Calculated properties

HSE06 gives a Si dangling bond (backed by two N and one O) with added F near the interface of Si2N2O on Si(001) (d_int = 3.4 Å (in a-Si₂N₂O, from interface #2)) (remark: one site in one model) a net spin moment of the cell at charge 0 of 0.00 Bohr magnetons, a minimum bond length at the F atom (F–Si bond), charge state 0 of 1.574 Å and an atomic charge of F in the intrinsic atomic orbital basis, charge state 0 of -0.53 e.
RPBE on r2SCAN geometries gives Fe_Sc at the (111) APB in cubic Al3 Sc1 (space group #221) (1/2[11̄0] translation across the fault plane) (remark: not checked against measurements; the reference site may not be converged) an E_seg at the site nearest the fault plane, negative for binding of -0.553 eV.
r2SCAN with semicore states gives an In atom (bonded to 6 O at 2.07 to 2.37 Å) in non-crystalline InGaZnO₄ (no defects, quench #4) (remark: such values missed their lab check, which had only other elements; a learned potential made the glass) a ¹¹⁵In NMR quadrupolar coupling parameter C_Q of -119 MHz.
r2SCAN+rVV10 predicts that a freestanding (111)-oriented Hf₀.₅Zr₀.₅O₂ thin film 5 cation layers thick, cut from the ferroelectric orthorhombic Pca2_1 phase (c as the polar axis, Hf layers alternating with Zr layers, each surface carrying 4 adsorbed H₂O per 45 Å²) (remark: not checked against measurements; includes the effect of the field from its faces' net charge) has a surface excess energy per unit area relative to the parent crystal and gaseous H₂O at 0 K, averaged over both sides of -0.176 J/m2 and an E_form from bulk monoclinic P21/c and free molecular H₂O at 0 K of -11.1 meV per cation.
rev-vdW-DF2 gives an adlayer of dmpd on Ru(10-11) (0.93 nm² cell, dmpd: 2,4-dimethylpentadienyl) (remark: not checked against measurements) an average formation energy per adsorbate with respect to CH₄ and H₂ gases, 1.1 adsorbates/nm² of 3.70 eV and an average formation energy per adsorbate with respect to CH₄ and H₂ gases, 2.2 adsorbates/nm² of 4.24 eV.
HISS gives a substitutional H on an O site in amorphous gallium zinc oxide (Ga/Zn = 2/1) (average over sites) (remark: a learned potential made the glass; not checked against measurements) an easiest single-hop barrier for conversion of metal-bound hydrogen to hydroxyl, charge state +1 of 1.61 eV and an E_a,min of a single metal-to-metal H hop, q = +1 of 2.03 eV.
PBE0-D3(BJ)//ωB97X-D3(BJ) gives the gas-phase dissociative ionization e⁻ + MoCl4(OEt) → MoCl4 + OEt⁺ (rearranged) + 2 e⁻ (remark: not checked against measurements) a 0 K thermochemical limit for the reaction of 8.57 eV.
B2GP-PLYP-D3(BJ)//ωB97X-D3(BJ) predicts that the gas-phase dissociative electron attachment e⁻ + NbOCl2 → NbCl2 + O⁻ (remark: not checked against measurements) has a 0 K thermochemical limit for the reaction of 6.14 eV.